When Mo((CH3)3CN)2Cl2 adsorbed on Mo(110) precovered with 11.4 Si per nm² (1.75 nm² cell) is calculated with RPBE//rev-vdW-DF2 (remark: the same calculation in rev-vdW-DF2 missed its lab check on clean surfaces; the surface itself rearranges; an adsorbed state may be short-lived), the chemisorption or physisorption energy (negative if bound) is 0.31 eV. We ran rev-vdW-DF2//r²SCAN+rVV10 on MoF6/hydroxylated β-Ga2O3(010) with terminal and bridging OH coverages of 5.8 and 5.8 nm⁻² respectively (coverage 0.73 per nm², intact) (remark: not checked against measurements; at best metastable, as a reacted form is lower in r2SCAN+rVV10; a bond of the surface opens) and found that its E_slab+ads − E_slab − E_ads,free is -0.83 eV. We ran r²SCAN+rVV10 on ZrCl4 on the (2×2) reconstruction of GaAs(100) with mixed As-S dimers on top (coverage 0.78 per nm², intact) (remark: not checked against measurements) and found that its E_slab+ads − E_slab − E_ads,free is -0.92 eV. When AsH3 on the GaN(0001) surface with 3/4 ML NH2 and 1/4 ML NH3 on the top Ga atoms (coverage 0.95 per nm², intact) is calculated with HSE06-D3//r²SCAN+rVV10 (remark: not checked against measurements; the slab has an unscreened polarization field), the E_slab+ads − E_slab − E_ads,free is -0.28 eV. We ran r²SCAN+rVV10 on Hf(NMe2)4 adsorbed on fluorinated rutile GeO2(110), with 5.6 terminal F and 5.6 bridging F per nm² (coverage 0.93 per nm², intact) (remark: not checked against measurements; the gap nearly closes, so it's sensitive to the cell and method; a lower structure may have been missed; depends on the slab's thickness) and found that its E_slab+ads − E_slab − E_ads,free is -1.66 eV. When O3 adsorbed on bare amorphous HfO2 (coverage 0.84 per nm², intact) is calculated with HSE06-D3//r²SCAN+rVV10 (remark: not checked against measurements; one small patch, and a learned potential made the glass), the E_slab+ads − E_slab − E_ads,free is -1.23 eV. We ran optB88-vdW//rev-vdW-DF2 on CH3CH2I on ethylbenzene-modified Ru(0001) (1.3 ethylbenzene molecules nm⁻²) (1.59 nm² cell, PhEt: ethylbenzene) (remark: the same calculation in rev-vdW-DF2 missed its lab check on clean surfaces) and found that its chemisorption or physisorption energy (negative if bound) is -1.24 eV. We ran r²SCAN+rVV10 on dicobalt hexacarbonyl tert-butylacetylene adsorbed on Si(100)-(2×1), with one F on each dimer atom (coverage 0.42 per nm², intact) (remark: not checked against measurements) and found that its E_slab+ads − E_slab − E_ads,free is -0.85 eV. We ran RPBE//rev-vdW-DF2 on Al(CH3)3* on Al-precovered Rh(211), 5.6 Al nm⁻² (1.07 nm² cell) (remark: the same calculation in rev-vdW-DF2 missed its lab check on clean surfaces; a pose with a barely broken bond is lower; an adsorbed state may be short-lived; it may split as it lands) and found that its chemisorption or physisorption energy (negative if bound) is -0.21 eV and its change in adsorbate binding energy from the clean surface (positive = weakened, negative = strengthened) is 0.56 eV. We ran optB88-vdW//rev-vdW-DF2 on NO adsorbed on Si-terminated NiSi2(111) precovered with 15.6 Si per nm² (1.15 nm² cell) (remark: the same calculation in rev-vdW-DF2 missed its lab check on clean surfaces; the surface itself rearranges) and found that its chemisorption or physisorption energy (negative if bound) is -1.79 eV and its change in adsorbate binding energy from the clean surface (positive = weakened, negative = strengthened) is -0.02 eV. When H2/θ-CuAl2(001) (Al termination, H precoverage 21.9 nm⁻²) (1.46 nm² cell) is calculated with RPBE//rev-vdW-DF2 (remark: the same calculation in rev-vdW-DF2 missed its lab check on clean surfaces; a stray imaginary mode, so a lower structure may lie near), the chemisorption or physisorption energy (negative if bound) is 0.01 eV and the change in adsorbate binding energy from the clean surface (positive = weakened, negative = strengthened) is 0.00 eV. When AlH(CH3)2 adsorbed on Al/Co-terminated CoAl(110) precovered with 6.6 CH3 per nm² (0.91 nm² cell) is calculated with RPBE//rev-vdW-DF2 (remark: the same calculation in rev-vdW-DF2 missed its lab check on clean surfaces; the layer rearranges into a higher form than its reference, and a lower one may exist), the chemisorption or physisorption energy (negative if bound) is -0.40 eV. We ran RPBE-D3//r²SCAN+rVV10 on RuCp2 adsorbed on hydroxylated α-Al2O3(1-102), with 4.1 terminal OH and 4.1 bridging OH per nm² (coverage 0.82 per nm², intact) (remark: not checked against measurements) and found that its E_slab+ads − E_slab − E_ads,free is -0.85 eV. We ran optB88-vdW//rev-vdW-DF2 on Al(acac)I2* on Al-terminated Ni2Al3(10-11) (acac: acetylacetonate) (remark: the same calculation in rev-vdW-DF2 missed its lab check; some starts fell apart, so it may be short-lived) and found that its chemisorption or physisorption energy (negative if bound) is -3.02 eV and its formation energy referenced to solid Al and gas-phase CH4, H2O, HI and H2 is -2.01 eV. When CH3CH(CH3)OH adsorbed on the Ir(111) surface with 1.9 preadsorbed EtCp ligands per nm² (1.61 nm² cell) is calculated with r²SCAN+rVV10//rev-vdW-DF2 (remark: the same calculation in rev-vdW-DF2 missed its lab check on clean surfaces), the chemisorption or physisorption energy (negative if bound) is -0.86 eV. We ran r²SCAN+rVV10//rev-vdW-DF2 on AlH2(iPr-amd) adsorbed on Al/Cu-terminated η2-CuAl(001) (axes b < c < a) (iPr-amd: N,N'-diisopropylacetamidinate) (remark: the same calculation in rev-vdW-DF2 missed its lab check) and found that its chemisorption or physisorption energy (negative if bound) is -2.50 eV and its reaction energy to form it from solid aluminum and gaseous CH4, NH3 and H2 is 4.67 eV. We ran optB88-vdW//rev-vdW-DF2 on SiH3CH3/TaSi2(10-12) (Si-terminated, Si precoverage 11.8 nm⁻²) (1.53 nm² cell) (remark: the same calculation in rev-vdW-DF2 missed its lab check on clean surfaces) and found that its chemisorption or physisorption energy (negative if bound) is -0.48 eV. We ran rev-vdW-DF2 on NH3 adsorbed on CsCl-type RuSi(110), Ru/Si termination, N precoverage 6.2 nm⁻² (0.97 nm² cell) (remark: this method missed its lab check on clean surfaces; the surface itself rearranges) and found that its chemisorption or physisorption energy (negative if bound) is -1.36 eV and its change in adsorbate binding energy from the clean surface (positive = weakened, negative = strengthened) is -0.36 eV. We ran RPBE//rev-vdW-DF2 on Pt(CH3)2(CO)2 adsorbed on Si-terminated PtSi(011) (axes b < a < c) precovered with 15.8 Si per nm² (1.58 nm² cell) (remark: the same calculation in rev-vdW-DF2 missed its lab check on clean surfaces; the surface itself rearranges; the search may have missed a lower arrangement of the layer) and found that its chemisorption or physisorption energy (negative if bound) is 0.02 eV. We ran RPBE//rev-vdW-DF2 on Si3H8 adsorbed on Ni/Si-terminated NiSi(111) precovered with 1.9 dmap per nm² (1.54 nm² cell, dmap: 1-dimethylamino-2-propoxide) (remark: the same calculation in rev-vdW-DF2 missed its lab check on clean surfaces; an adsorbed state may be short-lived; it may split as it lands; the layer has a lower arrangement that the search missed) and found that its chemisorption or physisorption energy (negative if bound) is 0.15 eV. When SiH(NMe2)3 adsorbed on hydroxylated rutile SnO2(110), with 4.7 terminal OH and 4.7 bridging OH per nm² (coverage 0.78 per nm², intact) is calculated with HSE06-D3//r²SCAN+rVV10 (remark: not checked against measurements; depends on the slab's thickness; at best metastable, as a reacted form is lower in r2SCAN+rVV10), the E_slab+ads − E_slab − E_ads,free is -0.81 eV. We ran vdW-DF2 on acetic acid adsorbed on bare Cu(110) (coverage 0.93 per nm², intact) (remark: the same calculation in r2SCAN+rVV10 missed its lab check) and found that its E_slab+ads − E_slab − E_ads,free is -0.50 eV. We ran optB88-vdW//rev-vdW-DF2 on HCN adsorbed on Al-terminated D023-ZrAl3(110) (remark: the same calculation in rev-vdW-DF2 missed its lab check) and found that its chemisorption or physisorption energy (negative if bound) is -1.86 eV and its formation energy relative to CH4(g), NH3(g) and H2(g) is 1.24 eV. We ran rev-vdW-DF2 on SiH2I2 adsorbed on Ni-terminated δ-Ni2Si(100) (axes b < a < c) precovered with 5.7 I per nm² (1.05 nm² cell) (remark: this method missed its lab check on clean surfaces; an adsorbed state may be short-lived) and found that its chemisorption or physisorption energy (negative if bound) is -1.13 eV. We ran HSE06-D3//r²SCAN+rVV10 on acetic acid adsorbed on AlN(10-10), with one F on each top Al and one H on each top N (coverage 1.08 per nm², intact) (remark: not checked against measurements) and found that its E_slab+ads − E_slab − E_ads,free is -0.88 eV. We ran r²SCAN+rVV10//rev-vdW-DF2 on H2 on the Si-terminated TiSi2(111) slab (Strukturbericht C54, initial H adatom density 17.6 per nm²) (1.36 nm² cell) (remark: the same calculation in rev-vdW-DF2 missed its lab check on clean surfaces; the surface itself rearranges; the layer has a lower arrangement that the search missed; the search may have missed a lower arrangement of the layer; may include a further rebuilding of the surface) and found that its chemisorption or physisorption energy (negative if bound) is -0.04 eV and its change in adsorbate binding energy from the clean surface (positive = weakened, negative = strengthened) is 0.00 eV. When Al(C2H5)3* on Al3Ti(110) (Al-terminated) with 17.9 Ti per nm² pre-adsorbed (1.4 nm² cell) is calculated with r²SCAN+rVV10//rev-vdW-DF2 (remark: the same calculation in rev-vdW-DF2 missed its lab check on clean surfaces; may include the slab's own magnetism; the program warned about an electronic state; an adsorbed state may be short-lived; it may split as it lands), the chemisorption or physisorption energy (negative if bound) is -4.08 eV. When SiCl4* on Mo3Si(110) (Si-terminated) with 14.8 F per nm² pre-adsorbed (1.35 nm² cell) is calculated with r²SCAN+rVV10//rev-vdW-DF2 (remark: the same calculation in rev-vdW-DF2 missed its lab check on clean surfaces; the surface itself rearranges; the layer has a lower arrangement that the search missed; may include a further rebuilding of the surface), the chemisorption or physisorption energy (negative if bound) is -0.42 eV and the change in adsorbate binding energy from the clean surface (positive = weakened, negative = strengthened) is 0.05 eV. We ran optB88-vdW//rev-vdW-DF2 on AlI(ads) on (Al,Rh)-terminated RhAl(110) with P preadsorbed at 7.9 nm⁻² (1.01 nm² cell) (remark: the same calculation in rev-vdW-DF2 missed its lab check on clean surfaces; the surface itself rearranges; the layer rearranges into a lower form than its reference; the search may have missed a lower arrangement of the layer) and found that its chemisorption or physisorption energy (negative if bound) is -2.28 eV and its change in adsorbate binding energy from the clean surface (positive = weakened, negative = strengthened) is 0.76 eV. We ran optB88-vdW//rev-vdW-DF2 on the AlH(CH3)2/Al3Sc(111) adsorption system (Al/Sc-terminated, precovered with 10.3 Sc atoms nm⁻²) (1.16 nm² cell) (remark: the same calculation in rev-vdW-DF2 missed its lab check on clean surfaces; the program warned about an electronic state; it may split as it lands) and found that its chemisorption or physisorption energy (negative if bound) is -2.69 eV. We ran optB88-vdW//rev-vdW-DF2 on the Si-terminated HfSi(210) slab with SiCl3N(CH3)2 adsorbed (bulk axes b < c < a) (remark: the same calculation in rev-vdW-DF2 missed its lab check) and found that its chemisorption or physisorption energy (negative if bound) is -1.03 eV and its formation energy against CH4(g), NH3(g), SiH4(g), HCl(g) and H2(g) is -2.25 eV. When Si(OEt)4 adsorbed on bare β-Si3N4(0001) (coverage 0.67 per nm², intact) is calculated with ωB97M-V//r²SCAN+rVV10 (remark: not checked against measurements; partly dissociated, with a bond stretched by over 18%; the surface is metastable, as it has a lower form), the E_slab+ads − E_slab − E_ads,free is -5.74 eV.